DFT results

monoclinic indium gallium zinc oxide in No. 10, Al_Zn–V_In center, cation-ordered supercell, global-minimum configuration found per charge state; HSEsol (remark: the supercell may bias an open shell's anisotropy; not checked against measurements); gradient of formation energy against tensile biaxial strain, (001) plane, charge -1, p-type limit (EF at VBM): 72 meV/%; dE_f/dε (uniaxial stress ∥ [100], tensile ε > 0, q = -1, EF = E_VBM): 46 meV/%
monoclinic hafnium(IV) oxide, Si_Hf–N_i center, global-minimum configuration found for each charge state; r²SCAN (remark: the supercell may bias an open shell's anisotropy; not checked against measurements); gradient of formation energy against tensile biaxial strain, (001) plane, charge +2, p-type limit (EF at VBM): -102 meV/%; dE_f/dε (uniaxial stress ∥ [100], tensile ε > 0, q = +2, EF = E_VBM): 64 meV/%
α-quartz SiO2 in P3221, As on Si's site next to F on O's site, in its lowest form at each charge; HSE (remark: not checked against measurements); gradient of formation energy against tensile biaxial strain, (001) plane, charge -2, p-type limit (EF at VBM): -76 meV/%; rate of change of the formation energy with uniaxial-stress tensile strain along [100], q = -2, Fermi energy at the valence band edge, lowest value over orientations: -74 meV/%; upper limit over orientations of the formation energy vs. tensile strain slope, uniaxial stress along [100], charge -2, Fermi energy at the valence band edge: -1 meV/%
theta-Al2O3 in C2/m, vacancy of Al, in its lowest form at each charge; HSE (remark: the supercell may bias an open shell's anisotropy; not checked against measurements); gradient of formation energy against tensile biaxial strain, (001) plane, charge -1, p-type limit (EF at VBM): 169 meV/%; dE_f/dε (uniaxial stress ∥ [100], tensile ε > 0, q = -1, EF = E_VBM): 9 meV/%
rocksalt magnesium monoxide, Zn_Mg center, global-minimum configuration found for each charge state; HSE (remark: the supercell may bias an open shell's anisotropy; not checked against measurements); lowest (most negative or least positive) strain derivative of the formation energy among defect orientations, (001) biaxial tension, charge state +1, Fermi level at the valence band maximum: -33 meV/%; maximum dE_f/dε over defect orientations for biaxial tensile strain in the (001) plane, q = +1, EF at the VBM: 15 meV/%; rate of change of the formation energy with uniaxial-stress tensile strain along [110], q = +1, Fermi energy at the valence band edge, lowest value over orientations: -16 meV/%; upper limit over orientations of the formation energy vs. tensile strain slope, uniaxial stress along [110], charge +1, Fermi energy at the valence band edge: 7 meV/%
beta-Ga2O3 in C2/m, Os on Ga's site, in its lowest form at each charge; HSE (remark: the supercell may bias an open shell's anisotropy; not checked against measurements); gradient of formation energy against tensile biaxial strain, (001) plane, charge +1, p-type limit (EF at VBM): -64 meV/%; dE_f/dε (uniaxial stress ∥ [100], tensile ε > 0, q = +1, EF = E_VBM): 6 meV/%
rutile tin(IV) oxide, Cu_Sn center, global-minimum configuration found for each charge state; r²SCAN (remark: the supercell may bias an open shell's anisotropy; not checked against measurements); gradient of formation energy against tensile biaxial strain, (001) plane, charge -1, p-type limit (EF at VBM): 46 meV/%; dE_f/dε (uniaxial stress ∥ [100], tensile ε > 0, q = -1, EF = E_VBM): 9 meV/%